{"formula": "monoclinic hafnia", "case": "Hf-site Sr complexed with a Li interstitial defect, charge 0, spin 1/2, about C1 symmetry, nucleus: O with 1 O at 2.11 Å and 4 Hf at 2.17 to 2.70 Å, with the most spin", "xc": "HSE06", "remark": "this charge is never the stable one", "oxygen-17 hyperfine interaction tensor eigenvalue closest to zero [MHz]": 8.05, "¹⁷O principal hyperfine coupling constant (middle by magnitude) [MHz]": 9.49, "¹⁷O A-tensor eigenvalue of largest magnitude [MHz]": -256, "core-polarisation term of the isotropic ¹⁷O HFCC [MHz]": 75.9}
{"formula": "alpha-aluminum oxide", "sg": "R-3c, #167", "case": "Al-site Rh, charge -3, spin 1/2, about C1 symmetry, nucleus: O with 3 Al at 1.79 to 1.86 Å and 1 Rh at 2.12 Å, 2.12 Å from the atom with the most spin", "xc": "HSE06", "remark": "this charge is never the stable one", "oxygen-17 hyperfine interaction tensor eigenvalue closest to zero [MHz]": -31.5, "¹⁷O principal hyperfine coupling constant (middle by magnitude) [MHz]": -31.8, "¹⁷O A-tensor eigenvalue of largest magnitude [MHz]": -60.8, "core-polarisation term of the isotropic ¹⁷O HFCC [MHz]": 6.76}
{"formula": "ordered Hf0.5Zr0.5O2", "sg": "Pc, #7", "case": "Hf-site Mg complexed with Hf-site Ta, polar orthorhombic phase, Hf and Zr in alternate (001) planes, charge 0, spin 1/2, about C1 symmetry, nucleus: O with 1 Hf at 2.06 Å and 2 Zr at 2.06 to 2.17 Å, 2.82 Å from the atom with the most spin", "xc": "HSE06", "oxygen-17 hyperfine interaction tensor eigenvalue closest to zero [MHz]": -1.30, "¹⁷O principal hyperfine coupling constant (middle by magnitude) [MHz]": -1.42, "¹⁷O A-tensor eigenvalue of largest magnitude [MHz]": -12.6, "core-polarisation term of the isotropic ¹⁷O HFCC [MHz]": 2.86}
{"formula": "monoclinic zirconium dioxide", "case": "Zr-site Al complexed with Zr-site Si, charge 0, spin 1/2, about C1 symmetry, nucleus: O with 1 Si at 1.64 Å, 1 Al at 2.00 Å and 1 Zr at 2.23 Å, 4.25 Å from the atom with the most spin", "xc": "HSE06", "remark": "a lower, rearranged state exists", "oxygen-17 hyperfine interaction tensor eigenvalue closest to zero [MHz]": 0.58, "¹⁷O principal hyperfine coupling constant (middle by magnitude) [MHz]": 0.69, "¹⁷O A-tensor eigenvalue of largest magnitude [MHz]": -11.1, "core-polarisation term of the isotropic ¹⁷O HFCC [MHz]": 3.15}